First-principles data

Within harmonic transition-state theory on r2SCAN+rVV10//rev-vdW-DF2, CH3Br* → CH3* + Br* on the Si/Ti-terminated C54-TiSi2(131) surface (lattice parameters a < b < c) (remark: the same calculation in rev-vdW-DF2 missed its lab check on barriers) is found to have a log10 k_fwd (s⁻¹) at 200 °C of 7.8, a log10 k_fwd (s⁻¹) at 300 °C of 8.6, a log10 k_fwd (s⁻¹) at 400 °C of 9.3, a log10 of the backward rate constant in site⁻¹ s⁻¹ at 300 °C and unit coverages of -7.3 and a log10 of the reactive sticking coefficient at 300 °C of 0.0.